Calculated properties

formula & space group & system & method & remark & result \\
\hline
reaction Ni(Me-amd)* + H* → Ni* + HMe-amd* on Al-terminated Ni2Al3(10-11) & - & HMe-amd: N,N'-dimethylacetamidine, Me-amd: N,N'-dimethylacetamidinate & optB88-vdW//rev-vdW-DF2 & the same calculation in rev-vdW-DF2 missed its lab check & E$_{a}$ relative to separately adsorbed reactants 1.68 eV \\
hydroxylated α-cristobalite SiO$_{2}$(101) (single silanols, 4.9 OH/nm²) & - & C atom (in C4H12NOSi; bonded to 2 H, N and C; one of 2 alike) of the adsorbed product of the step O-SiH2(NEt2)* + N2O → O-SiH(NEt2)(OH)* + N2 (earlier: SiH2(NEt2)2 binds at O-H and loses NEt2 as HNEt2), coverage 0.61 per nm² & HSE06 ΔSCF on r2SCAN+rVV10 geometries & not checked against measurements; the product may have lower forms & C 1s binding energy shift relative to the C bonded to 2 H, N and C in SiH2(NEt2)2 vapor -0.18 eV \\
*MoO$_{2}$Br$_{2}$ → *MoO$_{2}$Br + *Br on CO*-precovered Mo(321), 7.2 CO* nm⁻² & - & 1.11 nm² cell & rev-vdW-DF2 & this method missed its lab check on clean surfaces' barriers; the saddle has no imaginary mode on a rigid slab; the layer rearranges into a higher form than its reference, and a lower one may exist & E$_{TS}$ relative to the gas-phase reactant -4.00 eV \\
GaN(10-10) (clean surface) & - & surface Ga atom (bonded to 3 N, and to F of the adsorbate; 0.1 Å below the adsorbate-free surface's top heavy atom) beside intact adsorbed XeF2, coverage 1.01 per nm² & HSE06 ΔSCF on r2SCAN+rVV10 geometries & its lab check passed, but had no case like this; at best metastable, as a reacted form is lower & ΔE$_{B}$(Ga 2p3/2) relative to the substrate line 0.42 eV \\
β-Ga$_{2}$O$_{3}$ (C2/m) with substitutional Pb_Ga at a concentration of 1.6×10²¹ cm⁻³ (4.17% of Ga sites) & - & periodic array of neutral dopants, site beside 6 O, at the undoped r2SCAN lattice, site symmetry m, no spin-orbit coupling & LAK on r2SCAN geometries & not checked against measurements; another form is close in energy, and other methods may prefer it; the conduction band edge is ill-defined & doping-induced conduction band edge shift ΔE$_{c}$ for the lowest split level (majority spin) -1.303 eV; spectral weight of the lowest-energy component of the split conduction band edge E$_{c}$ for majority-spin electrons 42 %; doping-induced shift of the second-lowest sublevel of the split conduction band edge (majority spin) 0.584 eV; share of spectral weight in the second-lowest sublevel of the split CBM, majority spin 57 % \\
bare Rh(111) surface & - & ordered monolayer of the carboxylic acid C12H24O3 (R-COOH → RCOO* + ½ H2, R = 11-hydroxyundecyl), 5.36 molecules per nm², 1 per cell & r2SCAN+rVV10 on rev-vdW-DF2 geometries & not checked against measurements & energy of reaction per attached molecule starting from the unfunctionalised substrate and the gas (negative if downhill) -1.88 eV; work function of the bare surface 5.25 eV \\
non-crystalline HfO$_{2}$ layer over a non-crystalline In$_{3}$GaZn$_{2}$O$_{8}$ underlayer & - & Zn atom (bonded to 3 O at 1.90 to 2.04 Å and 1 N at 2.01 Å; bonded to the added N; 1.3 Å into the amorphous In3GaZn2O8 from the interface) at an O vacancy with added NH (charge +2; 0.4 Å into the amorphous In3GaZn2O8 from the interface) in a stack & r2SCAN ΔSCF on HSE06 geometries & atoms' shifts narrowly missed their lab check; one small model of the interface; includes a wider rearrangement of the stack; the passivant doesn't stay bonded at the defect; a lower structure may be missing & Zn 2p chemical shift relative to the same atom in the absence of the defect 0.25 eV \\
F in an interstitial site at the RuAl(110)–Ti(0001) coincidence boundary & - & one solute atom per 1.26 nm², matched at 10:18 surface cells, rotated by 5.3°, Ti strained by -2.2% and -4.2% & DFT-PBEsol & the same calculation in r2SCAN missed its lab check; an idealized interface, with no sites tried inside the Ti; a lower, rearranged form isn't counted; the conductor would break within itself first & Rice-Wang change in work of separation per solute atom, solute on the Ti fracture surface (negative if embrittling) -2.37 eV \\
gaseous Y(OAc)3 & - & name: tris(acetato)yttrium & ωB97M-V//ωB97X-D3(BJ) & not checked against measurements; the ion is at best metastable & electron affinity (adiabatic) -0.34 eV; anion VDE 0.44 eV \\
aqueous redox couple [AsO$_{3}$(C$_{6}$H$_{5}$O$_{2}$)]²⁻/[AsO(C$_{6}$H$_{4}$O$_{2}$)(OH)]²⁻, written as [AsO$_{3}$(C$_{6}$H$_{5}$O$_{2}$)]²⁻ + 2 H⁺ + 2 e⁻ ⇌ [AsO(C$_{6}$H$_{4}$O$_{2}$)(OH)]²⁻ + H$_{2}$O & - & ligand, in any protonation state: catecholate & LC-ωPBE-D3(BJ)/SMD//B3LYP-D4 with no outer waters & the same calculation in ωB97M-V/SMD missed its lab check; the method's mean absolute error on like measurements is 0.44 V & E° vs SHE 0.17 V \\
BeSe (beryllium selenide) & F-43m & decohesion between adjacent (100) planes, cut between atomic planes 1.29 Å apart, with Se outermost on one side and Be on the other & HSE06 on r2SCAN geometries & not checked against measurements; may depend on the slab's thickness & Griffith work of fracture after relaxation in a 1×1 in-plane cell (both fracture surfaces together) 5.24 J/m2 \\
GaF$_{3}$(01-12) slab at its fivefold-coordinated site & - & ligand transfer F* + Ga(CH3)3 → CH3* + GaF(CH3)2, which hands CH3 to a top Ga atom (originally bonded to 5 F), 2.01 nm² cell & ωB97M-V//r2SCAN+rVV10 & not checked against measurements & energy of the most strongly bound state found relative to the separated reactants -2.56 eV; ΔE$_{reaction}$, most strongly bound state found to noninteracting products 2.76 eV \\
Ir & Fm-3m & Cl-O pair (both atoms off-center substitutionals on Ir sites), 108-site supercell, 4.36 Å apart, on lattice sites 4.72 Å apart, sharing no host neighbours, Cl beside 3 Ir, O beside 3 Ir & RPBE on rescaled r2SCAN geometries & the same calculation in r2SCAN missed its lab check on indium's pairs in Cu and Ag; may include binding to the vacancies beside the guests; the interaction reaches far, so further shells and periodic images may matter & binding energy E$_{b}$ (positive values indicate an attractive interaction) 0.133 eV \\
fluorinated monoclinic HfO2(-111), with 18.3 F per nm², then modified (O replaced by 2 F: 2.3 per nm²) & - & recoil ejection of HfF from the surface, kick along the outward normal to the group HfF as a whole, which has 4 Hf-F and 1 Hf-O bonds to the surface and whose Hf lies 2.01 Å below the highest atom, 1.31 nm² cell at 0 K, one trajectory after a recoil of 11.92 eV, the departing fragment being the kicked atoms with any ligands that hung on them, less any that have broken away & r2SCAN molecular dynamics & - & total on-site magnetic moment of the departing fragment's atoms at 15.87 fs 0.00 Bohr magnetons; total on-site magnetic moment of the departing fragment's atoms at 35.54 fs 0.00 Bohr magnetons; total on-site magnetic moment of the departing fragment's atoms at 59.54 fs 0.00 Bohr magnetons; total on-site magnetic moment of the departing fragment's atoms at 92.54 fs 0.00 Bohr magnetons; total on-site magnetic moment of the departing fragment's atoms at 131.54 fs 0.00 Bohr magnetons; total on-site magnetic moment of the departing fragment's atoms at 170.54 fs 0.00 Bohr magnetons \\
clean Si(111)-(2×2) adatom reconstruction & - & reaction H2Se(g) → SeH* + H* (dissociative adsorption; SeH goes to the Si adatom and H to the Si rest atom) at an adatom and the nearest rest atom (bare Si and bare Si), 1.54 nm² cell & r2SCAN+rVV10 & not checked against measurements & product energy referenced to the separated reactants -2.43 eV \\
bare bixbyite In2O3(111) & - & C atom (bonded to 3 H and N; one of 4 alike) of intact adsorbed SiMe2(NMe2)2, coverage 0.56 per nm² & r2SCAN ΔSCF on r2SCAN+rVV10 geometries & not checked against measurements & C 1s XPS chemical shift vs. C bonded to 3 H and one N in gas-phase BDMADMS 0.50 eV; initial-state contribution to the C 1s core-level shift relative to C bonded to 3 H and N in gas-phase SiMe2(NMe2)2 1.84 eV; final-state term of the C 1s CLS vs C bonded to 3 H and N in SiMe2(NMe2)2(g) -1.34 eV \\